{"formula": "AgCuTl2S4", "sg": "I-42m", "case": "+2.4% biaxial strain in the (001) plane", "xc": "r2SCAN", "lowest q = 0 optical phonon frequency ν_opt (minus sign if imaginary) [1/cm]": 42.89}
{"formula": "RbNaMgO2", "sg": "C2/c", "case": "at 15 GPa", "xc": "r2SCAN", "lowest q = 0 optical phonon frequency ν_opt (minus sign if imaginary) [1/cm]": 78.41, "average high-frequency dielectric constant": 2.881, "zero-frequency electronic refractive index (directional average)": 1.697}
{"formula": "tetragonal AlB2N3", "sg": "P-4m2, tetragonal", "case": "external pressure of 4.5 GPa", "xc": "PBEsol", "lowest q = 0 optical phonon frequency ν_opt (minus sign if imaginary) [1/cm]": 186.3}
{"formula": "trigonal lanthanum copper sulfide LaCuS2", "sg": "P3m1, trigonal", "case": "external pressure of 2 GPa", "xc": "r2SCAN", "lowest q = 0 optical phonon frequency ν_opt (minus sign if imaginary) [1/cm]": 65.65, "average high-frequency dielectric constant": 7.725, "zero-frequency electronic refractive index (directional average)": 2.779, "birefringence n∥ − n⊥ relative to the optic axis": -0.004}